Simulation summary

At the r²SCAN+rVV10 level, the etch step (*Si)2(*SiH)Si(OH) + HCl(g) → (*Si)2SiCl(OH) + *SiH2 (HCl breaking the Si-Si dimer bond) on Si(100)-(2×1) with one OH and one H on each dimer, all OH on the same side of the dimer row (simulation cell with a 1.18 nm² cross-section parallel to the surface) shows a zero-point correction to the activation barrier (from the adsorbed state) of -0.08 eV, a zero-point correction to the transition-state energy (relative to the separated reactants) of -0.02 eV, a zero-point correction to the adsorption energy before reaction of 0.06 eV and a zero-point correction to the reaction energy (from the separated reactants to the product) of 0.07 eV.
According to r²SCAN+rVV10, the reaction O-H* + AlMe2Cl → O-AlMeCl* + CH4 (first ligand exchange) on hydroxylated monoclinic ZrO2(-111) surface with a bridging OH density of 4.5 nm⁻² (cell cross-section 1.33 nm² parallel to the surface) has a zero-point correction to the activation barrier (from the adsorbed state) of -0.12 eV, a zero-point correction to the transition-state energy (relative to the separated reactants) of -0.05 eV, a zero-point correction to the adsorption energy before reaction of 0.07 eV and a zero-point correction to the reaction energy (from the separated reactants to the separated products) of 0.02 eV.
According to r²SCAN+rVV10, the reaction C2H2(g) → C2H2* (addition to dangling bonds; one C atom bonds to the bare site) at a bare Si atom on otherwise H-covered (11-20) surface of 4H-SiC (next to an H-covered C atom, in-plane cell area 1.07 nm²) (remark: the saddle covers only part of the step; the saddle may be that of another motion) has a zero-point correction to the activation barrier (from the start of the path) of -0.01 eV and a zero-point correction to the transition-state energy (relative to the separated reactants) of 0.00 eV.
According to r²SCAN+rVV10, the reaction H* + H* → H2(g) (recombinative desorption) at neighbouring atoms of two dimers in one row (Si-H and Si-H) on hydrogen-terminated Si(001)-2×1 surface with one antimony atom just beneath the reaction site (cell cross-section 2.36 nm² parallel to the surface) (remark: its electronic state is in doubt) has a zero-point correction to the activation barrier of -0.12 eV and a zero-point correction to the reaction energy (to the separated products) of -0.15 eV.
At the r²SCAN+rVV10 level, the etch step (*O)3SiF + CH3F(g) → (*O)2SiF2 + *OCH3 (CH3F breaking the Si-O back bond) on F-terminated α-cristobalite SiO2(101) (4.9 F nm⁻²) (computational cell spanning 1.63 nm² in the surface plane) shows a zero-point correction to the activation barrier (from the adsorbed state) of -0.05 eV, a zero-point correction to the transition-state energy (relative to the separated reactants) of -0.03 eV, a zero-point correction to the adsorption energy before reaction of 0.03 eV and a zero-point correction to the reaction energy (from the separated reactants to the product) of 0.07 eV.
At the r²SCAN+rVV10 level, the reaction SiH2* → SiH* + H* (decomposition of an adsorbed fragment; the group's H moves to a surface Ge atom that is two bonds from its site) bridging the two atoms of one dimer (Ge and Sn) on Ge(001)-(2×1), bare except at the reaction site (cell cross-section 2.56 nm² parallel to the surface) (remark: the surface rearranged as it relaxed) shows a zero-point correction to the activation barrier (from the start of the path) of -0.08 eV and a zero-point correction to the reaction energy of -0.02 eV.
At the r²SCAN+rVV10 level, the etch step *W + *F → WF(g) (the W is an adatom, and takes F from the terrace) on W(110) with a terrace F coverage of 0.9 nm⁻² (simulation cell with a 1.13 nm² cross-section parallel to the surface) (remark: the saddle may be that of another motion) shows a zero-point correction to the activation barrier of -0.01 eV.
According to r²SCAN+rVV10, the reaction SiHCl3(g) + H* → SiHCl2* + HCl(g) (exchange with a surface group; the two bonds swap partners) at a surface Ge atom next to Si on hydrogen-passivated silicon (001) surface with 2×1 periodicity (cell cross-section 2.36 nm² parallel to the surface) has a zero-point correction to the activation barrier (from the adsorbed state) of -0.07 eV, a zero-point correction to the transition-state energy (relative to the separated reactants) of -0.06 eV, a zero-point correction to the adsorption energy before reaction of 0.01 eV and a zero-point correction to the reaction energy (from the separated reactants to the separated products) of -0.05 eV.
According to r²SCAN+rVV10, the ligand transfer Cl* + BBr3 → Br* + BClBr2, which hands Br to a top Hf atom (originally bonded to 4 O and 3 Cl) on chlorinated m-HfO2(-111) with 9.2 Cl/nm² (simulation cell with a 1.31 nm² cross-section parallel to the surface) (remark: includes the strain of a crowded layer) has a zero-point correction to the activation barrier (from the adsorbed state) of 0.00 eV, a zero-point correction to the transition-state energy (relative to the separated reactants) of 0.01 eV and a zero-point correction to the adsorption energy before reaction of 0.01 eV.
At the r²SCAN+rVV10 level, the reaction GeH4(g) → GeH3* + H* (dissociative adsorption) at the two atoms of one dimer (bare Ge and bare Ge) on clean Ge(001)-2×1, strained by −3.0% in its plane (2.41 nm² cell) shows a zero-point correction to the activation barrier (from the adsorbed state) of -0.05 eV, a zero-point correction to the transition-state energy (relative to the separated reactants) of -0.03 eV, a zero-point correction to the adsorption energy before reaction of 0.02 eV and a zero-point correction to the reaction energy (from the separated reactants to the product) of 0.03 eV.
According to r²SCAN+rVV10, the reaction N-H* + N-TiCl3* → (N)2TiCl2* + HCl (later ligand exchange; following N-H* + TiCl4 → N-TiCl3* + HCl; the grafted Ti is bonded to one N and two NH of the surface) on TiN(111), with a full layer of NH in the places of the next N (cell cross-section 0.93 nm² parallel to the surface) has a zero-point correction to the activation barrier (from an intermediate) of -0.10 eV and a zero-point correction to the reaction energy (to the separated products) of -0.11 eV.
According to r²SCAN+rVV10, the reaction O-H* + AlCl3 → O-AlCl2* + HCl (first ligand exchange) on hydroxylated (0001) surface of hexagonal La2O3 with 10.0 OH groups per nm² (cell cross-section 1.20 nm² parallel to the surface) (remark: the saddle may be that of another motion) has a zero-point correction to the activation barrier (from an intermediate) of -0.12 eV and a zero-point correction to the transition-state energy (relative to the separated reactants) of -0.05 eV.